Simulation summary

DFT-PBEsol gives Co5Al4Si in P4/mmm a net spin moment of 0.11 μ_B/atom.